First-principles data

HSE06 hybrid DFT gives KLaZr2O6 [Imm2] a volume of 13.9 Å³ per atom.

r2SCAN meta-GGA predicts that tetragonal Cs2SnCl4IBr [I4mm] has a volume of 35.4 Å³ per atom.

PBEsol+D3 gives AgIn2AsS2 [I-4m2] (at 4 GPa) a volume of 23.7 Å³ per atom.

DFT (PBEsol) predicts that TiAuIn [F-43m] has a volume of 20.3 Å³ per atom.

DFT (PBEsol) gives YTiNO2 [I212121] a volume of 11.3 Å³ per atom.

HSE06 hybrid DFT predicts that orthorhombic Fe2Pt [Cmmm] has a volume of 13.8 Å³ per atom.

HSE06 hybrid DFT predicts that tetragonal La2Mn2O3Te2 [I4/mmm] (-1.6% (100) biaxial strain) has a volume of 19.7 Å³ per atom.

DFT (PBEsol) predicts that rhombohedral MgZn4SSe4 [R3m] has a volume of 22.4 Å³ per atom.

DFT (PBEsol) predicts that Sn2GeS3 [Cm] has a volume of 22.3 Å³ per atom.

DFT (PBEsol) predicts that monoclinic TaNbV3 [Cm] (at a pressure of 3 GPa) has a volume of 14.7 Å³ per atom.

MS-B86bl predicts that cubic HfPtNiZn [F-43m] has a volume of 14.9 Å³ per atom.

HISS+SOC predicts that trigonal BaCd2N2 [P-3m1] has a volume of 17.5 Å³ per atom.